First-principles data

silicon carbide (P6_3mc), cleavage along the (10-10) plane, 6H polytype, a cut that shares one atomic plane's atoms between the two sides, with Si and C outermost on both sides by r²SCAN (remark: this cut was chosen for its relaxed work, and a flat one may break fewer bonds) => energy per unit area to pull the two half-crystals rigidly apart by 1.05 Å 4.947 J m⁻², energy per unit area to pull the two half-crystals rigidly apart by 1.4 Å 6.318 J m⁻², energy per unit area to pull the two half-crystals rigidly apart by 1.9 Å 7.261 J m⁻², energy per unit area to pull the two half-crystals rigidly apart by 2.6 Å 7.578 J m⁻², energy per unit area to pull the two half-crystals rigidly apart by 3.6 Å 7.624 J m⁻²
the reaction SiClCH3* → CH3* + SiCl* on Si/Ti-terminated C54-TiSi2(131) (axes a < b < c) by harmonic transition-state theory on rev-vdW-DF2 (remark: this method missed its lab check on barriers) => base-10 logarithm of the forward reaction rate constant in s⁻¹ at 200 °C -1.5, base-10 logarithm of the forward reaction rate constant in s⁻¹ at 300 °C 0.9, base-10 logarithm of the forward reaction rate constant in s⁻¹ at 400 °C 2.6, common logarithm of the rate constant of the back reaction in s⁻¹ per site, at 300 °C and unit coverages 2.6
Al2O3 on Si(001), O atom (bonded to 3 Al at 1.82 to 2.15 Å; 4.8 Å from the defect's centre; 6.5 Å into the amorphous Al2O3 from the interface) at an O vacancy (charge 0; 3.8 Å into the amorphous Al2O3 from the interface) in a stack by HSE06 ΔSCF (remark: atoms' shifts narrowly missed their lab check; one small model of the interface; includes a wider rearrangement of the stack; not converged with the cell's size) => O 1s chemical shift relative to the same atom in the absence of the defect 1.16 eV
amorphous GeSe2 network, one N2 molecule, at the bottleneck of one simulation cell, centered 2.4 Å from the nearest atom of the unperturbed glass, shortest guest–host contact N···Se 2.90 Å by PBE0-D3(BJ) on r2SCAN+rVV10 geometries (remark: not checked against measurements; a learned potential made the glass; the top is approximate, as no saddle converged) => permeation activation energy EP (maximum along the most favorable pathway through the glass, measured from the free gas) 0.86 eV
TiO2 (rutile, P4₂/mnm, clean (110) surface), reaction Ti* + 2 Zn(CH3)2(g) → [2 Zn in Ti's place]* + Ti(CH3)4(g) at a top Ti atom (originally bonded to 5 O), in-plane supercell area: 1.15 nm2 by HSE06-D3(BJ)//r2SCAN+rVV10 (remark: not checked against measurements; sensitive to the slab's thickness) => reaction energy ΔE of the surface conversion 3.19 eV
tetragonal germanium dioxide, hydrogen-nitrogen pair (H_{i}–N_{O}), charge 0, Cs symmetry, local vibrational mode: the 2nd highest of 3, a bend or wag of H across its bond to N by HSE06 at r2SCAN's lattice => harmonic wavenumber ν̃ 1344 cm^-1
Ti on Si's site with added H near the interface of HfO2/SiO2 on Si0.75Ge0.25(001) strained to Si, 3.2 Å into the Si0.75Ge0.25 from interface 1, the upper (001) face of Si0.75Ge0.25 against SiO2 by r²SCAN (remark: one site in one model; shallow levels aren't counted; the passivant doesn't stay bonded at the defect; includes a wider rearrangement of the stack) => stable charge state at the VBM of Si0.75Ge0.25 1 e, equilibrium charge state with EF at the conduction band edge of Si0.75Ge0.25 -1 e
antiferrodistortive strontium titanate, cadmium-for-titanium substitution, μ_tot(q = +1) = 1 μB, μ_tot(q = 0) = 0 μB, q = 0 in a metastable atomic configuration by DD-r2SCAN (remark: depends on the cell's size; may include a distortion of the host itself; from an extrapolated curve; such barriers missed their lab check, and real ones can be far lower) => Marcus barrier height for electron trapping at the defect with charge +1 0.47 eV, hole capture barrier Eb (classical, CCD, initial charge state q = 0) 0.08 eV, non-radiative hole-capture barrier by Marcus theory, starting from charge state 0 0.10 eV
the transition state of the gas-phase protolysis WOF3I + HI → WOF2I2 + HF, singlet path by ωB97X-D3(BJ) => unsigned imaginary frequency νi 662 cm^-1, Σq_Hirshfeld (atoms of reactant 1) 0.02 e
amorphous In-Zn oxide (In:Zn = 2:1), O atom (of a hydroxyl; neighbours In at 2.25 Å (which has 5 O), In at 2.29 Å (6 O), In at 2.32 Å (6 O); H at 0.971 Å; 0.97 Å from the defect) at interstitial H (charge +1; as a hydroxyl; nearest metals Zn at 2.4 Å, In at 2.6 Å, Zn at 2.8 Å, In at 2.9 Å and In at 2.9 Å), 1 eV broadening, energy scale calibrated to ZnO's measured peak by r2SCAN with half a core hole (remark: not checked against measurements; a learned potential made the glass) => X-ray absorption cross-section σ at O K-edge peak 1 of 3 0.98 Mb, O K-edge XANES peak height (absolute cross section, 2nd of 3 peaks) 1.18 Mb, σ_peak (O K-edge XAS, peak 3 of 3) 0.67 Mb
amorphous form of Ga2O3, O atom (bonded to 3 Ga; 2.93 Å from the defect) at interstitial H (charge -1; as a hydroxyl; nearest metals Ga at 2.4 Å, Ga at 2.5 Å, Ga at 2.8 Å, Ga at 3.0 Å and Ga at 3.0 Å) by r²SCAN (remark: not checked against measurements; a learned potential made the glass; metals trap two of the electrons; includes a lasting rearrangement of the glass; without the cell's charged background, about 0.2 eV higher per unit of positive charge; with the core hole its sign may differ) => initial-state O 1s core-level binding energy shift relative to the O average in the defect-free film 0.01 eV, initial-state contribution to the O 1s binding energy shift, referenced to the same atom with no defect present 0.07 eV
hydrogen interstitial defect in amorphous In-Hf-Zn oxide of metal composition In:Hf:Zn = 3:1:2 by HSE06 (relaxed in HSE06) (remark: a learned potential made the glass; not checked against measurements; the RPA puts such levels lower in energy) => SD over sites of the (+1/-1) CTL (hydridic H only at q = -1) 0.19 eV
C substituting for Si at the metastable form of the coincidence interface of Si-terminated NiSi2(111) with N-terminated TiN(111), solute at an Si site, 1.7 Å from the interface plane, 0.88 nm² of interface per solute atom, matching 7:12 surface unit cells, rotated 10.9°, TiN at -2.8% and -2.8% strain by r²SCAN (remark: not checked against measurements; an idealized interface, with no sites tried inside the TiN; the clean interface may be only metastable; the solute relaxes over 1 Å off that site) => segregation energy from its most stable form, off the lattice sites beside an empty Si site, in bulk NiSi2 (negative if bound) -1.41 eV
amorphous In-Ga-Zn oxide (In:Ga:Zn = 1:4:1), 10 non-hydroxyl O atoms (those within 4 Å of the defect) at interstitial H (charge -1; as a hydroxyl; nearest metals Zn at 2.7 Å, In at 2.7 Å, In at 3.1 Å, Zn at 3.2 Å and Ga at 3.3 Å) by r²SCAN (remark: not checked against measurements; a learned potential made the glass; metals trap two of the electrons, and in HSE06 such forms are almost never as stable as charge +1; without the cell's charged background, about 0.2 eV higher per unit of positive charge) => mean O 1s binding energy shift in the initial-state approximation, relative to the same atoms without the defect 0.06 eV
bixbyite In2O3 (Ia-3), W on In's site next to interstitial O, charge +1, C1 symmetry, local vibrational mode: the 2nd highest of 5 by HSE06 at r2SCAN's lattice (remark: its lab check passed, but had no case like this) => harmonic wavenumber ν̃ 735 cm^-1
Si on Hf's site near the interface of monoclinic HfO2(001) on amorphous SiO2, interface 1, 3.9 Å deep in monoclinic HfO2, 7 bonds to O by HISS (remark: one site in one model; shallow levels aren't counted; includes a wider rearrangement of the stack) => preferred charge state with EF at the top of the valence band of monoclinic HfO2 2 e, most stable charge state with the Fermi level at the conduction-band minimum of monoclinic HfO2 -2 e
amorphous In-Ga-Zn oxide (In:Ga:Zn = 1:1:2), In atom (neighbours O at 2.10, 2.11, 2.12, 2.39 and 2.48 Å; nearest metal Ga at 2.92 Å; 2.01 Å from the defect) at an O vacancy with one H 4.0 Å away (charge 0; as H on metal; the missing O was bonded to 2 In and 2 Zn; the metals nearest to the vacant site are Ga at 1.8 Å, In at 2.0 Å, Zn at 2.1 Å, Zn at 2.8 Å and Zn at 3.3 Å) by HSE06 on r2SCAN geometries (remark: not checked against measurements; a learned potential made the glass; this method's Ga and In couplings were 30 to 70% too small in two measured radicals; the isotropic part lacks core polarization; this form is never the stable one in HSE06) => isotropic hyperfine interaction with the indium-115 nucleus 739 MHz, smallest-magnitude eigenvalue of the In-115 hyperfine matrix 705 MHz, intermediate-magnitude principal value of the ¹¹⁵In hyperfine tensor 709 MHz, A_max(¹¹⁵In) (hyperfine principal value of largest magnitude) 804 MHz
hydrogen in-diffusion at the ferromagnetic cobalt(0001) surface, most weakly bound atom of a 14.7 atoms/nm² H adlayer (7 per cell), the rest remaining adsorbed, from its most stable subsurface site within 2.15 Å of the surface to its most stable site at a depth of 2.15–4.3 Å by rev-vdW-DF2 (remark: not checked against measurements) => overall activation barrier Ea (not ZPE-corrected) 0.56 eV, zero-point energy correction to the barrier 0.02 eV, pre-exponential factor k0 of the rate coefficient at 300 °C 9.3e+12 s⁻¹
monoclinic hafnium oxide, nitrogen-titanium pair (N_{i}–Ti_{Hf}), charge +2, spin 1/2, about C1 symmetry, nucleus: Ti with 7 O at 1.88 to 2.22 Å and 1 N at 2.59 Å, part of the defect, 2.59 Å from the atom with the most spin by DD-PBE0 on HSE06 geometries (remark: transition-metal guests' couplings missed their lab check) => A_iso(⁴⁷Ti) -2.60 MHz, A_dip(⁴⁷Ti) (A∥ = A_iso + 2A_dip) -0.38 MHz
wurtzite GaN (P63mc), Rh on Ga's site, charge 0, spin 1, about C3v symmetry, nucleus: N with 3 Ga at 1.96 Å and 1 Rh at 1.99 Å, 1.99 Å from the atom with the most spin by PBEsol on HSE06 geometries => a_iso(¹⁴N) -0.55 MHz, nitrogen-14 anisotropic hyperfine parameter (A∥ − a)/2 -0.87 MHz, quadrupolar coupling constant CQ for nitrogen-14 2.07 MHz, ∫(ρ↑ − ρ↓) dV over the atom's Voronoi cell 0.036 electrons
otherwise clean InN(10-10), reaction CH3* + H* → CH4(g) (recombinative desorption) at two top atoms that face each other across a trough (In-CH3 and N-H), 1.61 nm² cell by HSE06-D3(BJ)//r2SCAN+rVV10 (remark: r2SCAN+rVV10 missed its lab check on barriers) => forward activation energy 1.73 eV, reverse barrier from the adsorbed products 0.71 eV
N_O centre near the interface of Al2SiO5-capped GaN(0001), z = 0.8 Å into the a-Al2SiO5 from interface 1, GaN Ga face (0001) against amorphous Al2SiO5, coordinated by 2 Al and 1 Ga by TASK (remark: one site in one model; not converged with the cell's size; the same calculation in HSE06 missed its lab check) => effective correlation energy U_eff at charge state +2 1.77 eV, effective correlation energy U_eff at charge state +1 -0.96 eV, effective correlation energy U_eff at charge state 0 1.55 eV
uncovered AlN(10-10), band of the antisymmetric Al-N stretch of N bonded to three Al and Hf (the 2nd highest in wavenumber of 3 such; one mode per cell) at the reacting site after the step Hf(NMe2)4 → Hf(NMe2)3* + NMe2*, slab model with a cell area of 0.9 nm² by GGA-PBEsol (remark: the product may have lower forms) => mean length of the bonds involved in the stretch 1.897 Å
Co substituting for Al at the Σ11 (113)[1-10] symmetric tilt grain boundary of L1₂ Al3Sc, areal solute density 1.81 atoms/nm² by PBEsol + Landauer transport (remark: the same calculation in r2SCAN missed its lab check on pure metals' clean boundaries; the solute hardly binds there; the solute's site lies off the boundary plane; what a magnetic solute adds depends strongly on the functional; the functionals differ on the solute's moment; may not be converged) => excess specific resistance relative to the clean boundary 0.15 fΩ m², specific resistance 1.86 fΩ m², average probability of electron reflection 51.8 %, Landauer conductance divided by cross-sectional area 0.2775 ×10¹⁵ S/m²
beta-silicon nitride, titanium-aluminum pair (Ti_{Si}–Al_{Si}), charge -1, atom: Al with 4 N at 1.82 to 1.83 Å, part of the defect by HSE06 ΔSCF on r2SCAN geometries (remark: such values missed their lab check, which had only other elements) => Al 2p binding energy minus that of aluminum substituting for silicon in charge state -1 0.03 eV
iron adatom on nickel (100) by transition-state theory on RPBE (remark: the same calculation in r2SCAN+rVV10 missed its lab check on barriers) => adatom hop rate per path along the easy diffusion direction at 25 °C 5.1 s⁻¹, adatom hop rate per path along the easy diffusion direction at 100 °C 1200 s⁻¹, adatom hop rate per path along the easy diffusion direction at 250 °C 640000 s⁻¹, adatom hop rate per path along the easy diffusion direction at 400 °C 2e+07 s⁻¹
one carbon atom introduced into the amorphous W36Si14N50 structure, in one cell, at the most stable site, with nearby atoms Si 1.82, W 2.19, W 2.20, W 2.31, W 2.45, W 2.71 Å away, without zero-point energy by RPBE on rescaled r2SCAN geometries (remark: not checked against measurements; the glass itself settled at a site, which makes this unsure; a cell of the glass isn't fully settled; a learned potential made the glass) => heat of solution per atom at the most favorable site, relative to diamond 0.19 eV
clean (110) surface of In0.5Ga0.5As, O atom (bonded to C, and to Ga of the surface) of intact adsorbed HCOOH, surface coverage 0.69 nm⁻² by PBEsol ΔSCF on r2SCAN+rVV10 geometries (remark: not checked against measurements; the alloy is an ordered stand-in; less sure, as electrons probably drifted into a level that the hole pulls down) => chemical shift ΔEb of the oxygen 1s binding energy relative to oxygen bonded to carbon in HCOOH vapour -1.19 eV
Ir(acac)3 adsorbed on Ir(111) precovered with 3.1 C2H5 per nm², 1.61 nm² cell, acac: acetylacetonate by rev-vdW-DF2 => minimum bond length from adsorbed-species carbon to surface iridium 2.14 Å, minimum bond length from adsorbed-species oxygen to surface iridium 2.15 Å, longest C-C bond length in the adsorbate 1.52 Å, r_max(Ir–O), adsorbate-internal bonds 2.08 Å, r_max(C–O), adsorbate-internal bonds 1.44 Å
fluorinated wurtzite ZnO(0001), with 5.6 bridging F per nm², etch step *ZnF2 + *O + HF(g) + H2O(g) → *ZnF2-F + *O-H + H2O(g), where F is shared with Zn and Zn (HF splitting its H-F bond over ZnF2 and O, with H2O as the proton's relay), in-plane supercell area: 1.08 nm2 by HSE06-D3(BJ)//r2SCAN+rVV10 (remark: not checked against measurements; a higher saddle may lie on the way; the barrier may be largely the molecule's release from another site; the polar slab has an unscreened field) => activation energy from the adsorbed state 1.39 eV, apparent activation barrier relative to the separated reactants -0.64 eV
an As dangling bond (backed by two Ga and one As) near the interface of Al2O3 on As-terminated GaAs(001), 1.2 Å into the GaAs from interface 1, the upper As-terminated (001) face of GaAs against Al2O3, total charge 0, reaction: As• + H2O → As-OH + H by r2SCAN + harmonic transition-state theory (remark: one path at one site in one model; the released atom ends up bonded, not free; only H's modes are counted; no tunnelling; not checked against measurements) => kH/kD for the forward reaction at 125 °C 5.5, kH/kD for the forward reaction at 400 °C 2.8, hydrogen/deuterium rate ratio of the back reaction at 125 °C 2.2, hydrogen/deuterium rate ratio of the back reaction at 400 °C 1.8
amorphous indium gallium oxide with an atomic In:Ga ratio of 1:5, O atom (bonded to 3 Ga; 2.77 Å from the defect) at an O vacancy (charge 0; the missing O was bonded to 3 Ga; nearest metals Ga at 1.5 Å, Ga at 1.7 Å, Ga at 1.9 Å, Ga at 3.6 Å and Ga at 3.6 Å) by r²SCAN (remark: such values missed their lab check; a learned potential made the glass; the sign means little, as η is near 1) => ¹⁷O quadrupolar coupling constant C_Q 4.47 MHz, η (EFG) 0.92